First-principles data

According to Meep, on r2SCAN, MoOs2 (C2/m) has a dense-line contrast of the mask of 90.9 % and a mask's best-focus shift between two pitches of 12.8 nm.
According to Meep, on r2SCAN, PrPt2 (Fd-3m, #227) has a dense-line contrast of the mask of 95.2 % and a mask's best-focus shift between two pitches of 6.6 nm.
According to Meep, on r2SCAN, Gd2Co5B4 (Fmmm, #69) has a dense-line contrast of the mask of 96.8 % and a mask's best-focus shift between two pitches of 5.4 nm.
According to Meep, on r2SCAN, Ti2In2N (R-3m, #166) has a dense-line contrast of the mask of 92.9 % and a mask's best-focus shift between two pitches of 11.5 nm.
At the Meep, on r2SCAN level, ruthenium metal (Ru) shows a dense-line contrast of the mask of 91.6 % and a mask's best-focus shift between two pitches of 15.4 nm.
According to Meep, on r2SCAN, PtAu (P4/mmm, #123) has a dense-line contrast of the mask of 98.6 % and a mask's best-focus shift between two pitches of 5.8 nm.
At the Meep, on r2SCAN level, Mn4Ir7Ge6 (Im-3m) shows a dense-line contrast of the mask of 97.1 % and a mask's best-focus shift between two pitches of 5.7 nm.
At the Meep, on r2SCAN level, TbAlSi2 (P-3m1, #164) shows a dense-line contrast of the mask of 92.1 % and a mask's best-focus shift between two pitches of 14.6 nm.
At the Meep, on r2SCAN+rVV10 level, In3Te2Se2 (R-3m) shows a dense-line contrast of the mask of 92.7 % and a mask's best-focus shift between two pitches of 10.4 nm.
At the Meep, on r2SCAN+rVV10 level, SrRhBi2 (Cmcm, #63) shows a dense-line contrast of the mask of 93.2 % and a mask's best-focus shift between two pitches of 10.7 nm.
According to Meep, on r2SCAN, Mn3NiP2 (Pmc2_1, #26) has a dense-line contrast of the mask of 96.7 % and a mask's best-focus shift between two pitches of 5.5 nm.
According to Meep, on r2SCAN, Ti4Co3 (R-3, #148) has a dense-line contrast of the mask of 92.0 % and a mask's best-focus shift between two pitches of 14.0 nm.
At the Meep, on r2SCAN level, FeIr6Ga5 (Immm, #71) shows a dense-line contrast of the mask of 99.3 % and a mask's best-focus shift between two pitches of 7.8 nm.
At the Meep, on r2SCAN level, Hf2ZrO (Cc) shows a dense-line contrast of the mask of 95.8 % and a mask's best-focus shift between two pitches of 7.3 nm.
At the Meep, on r2SCAN+rVV10 level, HgSnAs2 (I-42d) shows a dense-line contrast of the mask of 92.7 % and a mask's best-focus shift between two pitches of 11.1 nm.
According to Meep, on r2SCAN+rVV10, Y4AsTe3 (Cmmm, #65) has a dense-line contrast of the mask of 94.6 % and a mask's best-focus shift between two pitches of 6.4 nm.
At the Meep, on r2SCAN level, Hf2Ni2Si3 (Cmcm, #63) shows a dense-line contrast of the mask of 93.8 % and a mask's best-focus shift between two pitches of 6.1 nm.
According to Meep, on r2SCAN, CaCd4In (P6/mmm, #191) has a dense-line contrast of the mask of 95.7 % and a mask's best-focus shift between two pitches of 21.5 nm.
According to Meep, on r2SCAN, TiW3 (Fm-3m, #225) has a dense-line contrast of the mask of 90.1 % and a mask's best-focus shift between two pitches of 12.1 nm.
At the Meep, on r2SCAN level, Sc3Pd7Si4 (C2/m, #12) shows a dense-line contrast of the mask of 96.3 % and a mask's best-focus shift between two pitches of 6.3 nm.
According to Meep, on r2SCAN, Sc5MgZn6 (Immm, #71) has a dense-line contrast of the mask of 92.3 % and a mask's best-focus shift between two pitches of 13.3 nm.
According to Meep, on r2SCAN, Mg3RhSn (Cmcm) has a dense-line contrast of the mask of 93.2 % and a mask's best-focus shift between two pitches of 14.8 nm.
At the Meep, on r2SCAN level, Ta2Mo (I4/mmm) shows a dense-line contrast of the mask of 89.9 % and a mask's best-focus shift between two pitches of 11.4 nm.
At the Meep, on r2SCAN level, W2Mo3Si3 (Ibam, #72) shows a dense-line contrast of the mask of 96.6 % and a mask's best-focus shift between two pitches of 5.6 nm.